DFT results

compound & symmetry & case & functional & density of electronic states g(E) within roughly 0.4 eV on either side of the Fermi level [states/eV per atom] & largest on-site spin moment [μ_B] & energy relative to the FM-initialized state [meV per Mn atom] \\
\hline
BaMnZn2 & P4/mmm & spins alternating (100) planes & PBE & 0.753 & 3.581 & 35.25 \\